Simulation summary

Within HSE, Ca2CuSi in Fm-3m, cubic is found to have a volume of 22.7 Å^3/atom.

Within vdW-DF2, AuPS2 in Pm (remark: without LO-TO splitting) is found to have a highest optical phonon frequency at Γ of 524 1/cm.

Hf2Au3Zn in P4mm, tetragonal was studied in HSE, where its calculated E_g equals 0.00 eV.

Within DFT-LDA, Cd2Zn3STe4 in R3m, rhombohedral (remark: doubtful: the gap is so narrow that the bands may be crossed or inverted) is found to have a calculated E_g of 0.06 eV.

Within AM05, VCoSi in P-62m is found to have a magnetic moment of 0.00 Bohr magnetons per atom.

TaPt2Ag in I4/mmm, tetragonal was studied in r²SCAN, where its calculated E_g equals 0.00 eV.

barium metatantalate in P-31m, trigonal was studied in GGA-PBEsol, where its minimum optical phonon frequency ω_min at the Γ point (imaginary modes negative) equals 22.85 1/cm, its orientationally averaged electronic relative permittivity ε_r,∞ equals 4.016, its orientationally averaged refractive index in the long-wavelength limit equals 2.004 and its birefringence (n_e − n_o) equals -0.267.

Within r²SCAN, TlInS in Cmcm, orthorhombic (-1.6% biaxial strain in the (001) plane) is found to have a volume of 27.6 Å^3/atom.

Within HSE, LaNiPdAs2 in I-4m2, tetragonal (remark: without LO-TO splitting) is found to have a highest optical phonon frequency at Γ of 231 1/cm.

Within r²SCAN+D3(BJ), AuNO2F6 in P2/m, monoclinic (at 1 GPa) is found to have a minimum optical phonon frequency ω_min at the Γ point (imaginary modes negative) of 51.10 1/cm.

Within r²SCAN+D3(BJ), KGe2H3O5 in P1, triclinic is found to have a calculated E_g of 2.10 eV.

Within r²SCAN, HfTiPd2W2 in Imm2, orthorhombic is found to have a DOS within ~0.2 eV of E_F of 0.945 states/eV per atom.

La3ZnCdSn2 in Imm2, orthorhombic was studied in MS0, where its ΔH_f equals -0.69 eV atom⁻¹.

Within HLE17, NaSbSe3 in C2/m, monoclinic is found to have a m_e* of 0.40 m0.

Within PET-MAD-S 1.6 (machine-learned potential), Pb2Cd2S3Se in R-3m, rhombohedral is found to have a volume of 23.9 Å^3/atom.

Within MACE-MPA-0 (machine-learned potential), LaCuAl3 in Fmm2, orthorhombic is found to have a maximum zone-centre vibrational frequency of the computational cell of 320.3 1/cm.

Within r²SCAN, SrNiRuGe2 in I-4m2, tetragonal (+3% biaxial strain in the (001) plane, other dimensions held) is found to have an avg. NN distance r_NN of 2.616 Å, a d_min(Ru–first shell) of 2.430 Å and a maximum distance from Ru to its first-shell neighbors of 2.430 Å.

Within GGA-PBEsol, ZnPt2In in Pmm2, orthorhombic (-0.5% biaxial strain in the (010) plane) is found to have a minimum optical phonon frequency ω_min at the Γ point (imaginary modes negative) of 42.24 1/cm.

Within MACE-MPA-0 (machine-learned potential), Rh2NiAl in P4/mmm, tetragonal is found to have an elastic stiffness constant C44 of 128.6 GPa, a polycrystalline Poisson's ratio ν (Hill average) of 0.328, a longitudinal wave speed c_L in a polycrystal of 5.763 km s⁻¹, a transverse elastic wave velocity in the polycrystal of 2.918 km s⁻¹ and a Debye temperature (elastic) of 413.6 K.

Within HSE, Ca3Cu2Zn2P4 in P-3m1, trigonal (-1.5% uniaxial strain along [0001]) is found to have a calculated E_g of 0.87 eV.

Within GGA-PBEsol, K2HgBr3Cl in Cm (remark: doubtful: the cell and its end members may not have kept one structure) is found to have an energy of mixing ΔE_mix (reference states: K2HgCl4 and K2HgBr4, both in space group C2/m) of 2.888 meV/atom.

calcium disilicide in P4332, cubic was studied in r²SCAN, where its maximum zone-centre vibrational frequency of the computational cell equals 454.9 1/cm.

BaCa3Si8 in R32, rhombohedral was studied in r²SCAN, where its lattice parameter a equals 9.201 Å, its lattice parameter c equals 11.03 Å, its ρ_calc equals 2.971 g/cc and its avg. NN distance r_NN equals 2.625 Å.

MgGeTe2 in P63mc, hexagonal was studied in MVS, where its calculated E_g equals 1.49 eV.